## MnFe<sub>3</sub>PtNi<sub>3</sub> [Imm2, orthorhombic]
AM05 results
density of states N(E) averaged over approximately E<sub>F</sub> ± 0.4 eV: 1.104 states/eV per atom
DOS spin polarization near E<sub>F</sub>: -0.85 %
maximum local spin moment: 2.644 Bohr magnetons

## Pt<sub>2</sub>S<sub>3</sub> [C2/m, monoclinic], point defect Se<sub>S</sub> (site 3 of 3), 1 out of 18
r2SCAN results
density of states N(E) averaged over approximately E<sub>F</sub> ± 0.4 eV: 0.224 states/eV per atom

## Zr3Ta5C8 [Cm]
HSE03 results
density of states N(E) averaged over approximately E<sub>F</sub> ± 0.4 eV: 0.235 states/eV per atom

## YPtPdIn [P-3m1, trigonal], point defect V<sub>Pt</sub><sup>×</sup>, 32-atom host supercell
AM05 results
density of states N(E) averaged over approximately E<sub>F</sub> ± 0.4 eV: 0.536 states/eV per atom

## TiFe<sub>4</sub>Zn [F-43m, cubic], point defect Fe<sub>Zn</sub><sup>×</sup>, 24-atom host supercell
r2SCAN+rVV10 results
remark: doubtful
density of states N(E) averaged over approximately E<sub>F</sub> ± 0.4 eV: 0.658 states/eV per atom
DOS spin polarization near E<sub>F</sub>: -32.32 %
total spin magnetic moment of the cell: 33.09 Bohr magnetons
maximum local spin moment: 3.074 Bohr magnetons

## CaCu5-type NdPt<sub>5</sub>
r2SCAN-L results
density of states N(E) averaged over approximately E<sub>F</sub> ± 0.4 eV: 1.128 states/eV per atom
DOS spin polarization near E<sub>F</sub>: 45.13 %
maximum local spin moment: 3.065 Bohr magnetons

## Mg2Co3Ga [P63/mmc]
r2SCAN results
density of states N(E) averaged over approximately E<sub>F</sub> ± 0.4 eV: 0.468 states/eV per atom
DOS spin polarization near E<sub>F</sub>: -27.28 %
maximum local spin moment: 1.538 Bohr magnetons

## Yb2FeS4 [I41/amd], Cu substituting for Fe, 1 in 4
r2SCAN results
remark: 4f moments left out
density of states N(E) averaged over approximately E<sub>F</sub> ± 0.4 eV: 0.238 states/eV per atom
DOS spin polarization near E<sub>F</sub>: -77.36 %
total spin magnetic moment of the cell: 13 Bohr magnetons
maximum local spin moment: 3.508 Bohr magnetons